compound  symmetry  functional  mean phonon frequency (Bi) [cm-1]  mean phonon frequency (Mn) [cm-1]  mean phonon frequency (In) [cm-1]  mean phonon frequency (S) [cm-1]
BiMnIn2S6  P21/m  r2SCAN+rVV10  76  194  116  229